Computed values

formula & symmetry & theory & remark & result & experiment \\
\hline
Cs$_2$InGaBr$_6$ & #225 & DFT-r2SCAN & - & ε$_∞$ (r2SCAN) 8.01 & - \\
Li2TiGeO5 & P-1 & DFT-r2SCAN & - & B$_0$ 100 GPa & - \\
LaMoO$_4$Br & #7 & DFT-r2SCAN & - & magnetic moment 0.00 μ_B/atom & - \\
CsCu$_3$I$_4$ & #3 & DFT-HSE06 & - & calculated minimum direct band gap 3.32 eV & - \\
potassium hexachlorotantalate(V) & #82 & r2SCAN+rVV10 & - & magnetic moment 0.00 μ_B/atom & - \\
Mn$_2$CrCl$_6$ & #58 & r2SCAN+U & - & highest magnetic moment on any atom 4.46 μ_B & - \\
SrNiPt$_2$Si$_2$ & #65 & DFT-r2SCAN & - & highest magnetic moment on any atom 0.14 μ_B; spontaneous magnetization 0.02 T; abs(P(E$_F$)) 16 %; magnetic energy difference ΔE = E$_{other}$ − E$_{FM}$ (lowest-energy other order) 0.7 meV per magnetic atom & - \\
HgAuI$_3$ & #9 & r2SCAN+rVV10 & - & average volume per atom 36.9 Å³ per atom & - \\
Na2CuBe3P3 & P63/mmc & r2SCAN+rVV10 & - & B$_0$ 64 GPa & - \\
LiGd$_2$N$_2$ & #129 & DFT-r2SCAN & - & average volume per atom 16.4 Å³ per atom & - \\
LiScTl & P63/mmc & DFT-r2SCAN & - & calculated density 6.89 g/cc; cohesion energy 2.87 eV atom⁻¹; N(E$_F$) 0.85 per eV per atom & - \\
Cs$_2$Tl$_7$I$_9$ & #69 & DFT-PBE & - & calculated density 3.40 g/cc; energy relative to competing phases 51 meV/atom; cohesion energy 2.34 eV atom⁻¹ & - \\
PtZnGa & #62 & DFT-r2SCAN & - & shear modulus G 48 GPa; tensile modulus 130 GPa & - \\
manganese dibromide & #12 & r2SCAN+U+rVV10 & - & highest magnetic moment on any atom 4.55 μ_B; spontaneous magnetization 0.24 T; magnetic energy difference ΔE = E$_{other}$ − E$_{FM}$ (lowest-energy other order) -20 meV per magnetic atom & MnBr2 (CdI2 type, P-3m1): ordered moment = 5 μB (for Mn) \\
Ba$_4$Ti$_2$O$_7$ & #12 & DFT-r2SCAN & the magnetic order is undecided & highest magnetic moment on any atom 0.34 μ_B; spontaneous magnetization 0.09 T; abs(P(E$_F$)) 33 %; magnetic energy difference ΔE = E$_{other}$ − E$_{FM}$ (lowest-energy other order) 0.0 meV per magnetic atom & - \\
magnesium metaborate & #82 & DFT-r2SCAN & - & average volume per atom 8.3 Å³ per atom & - \\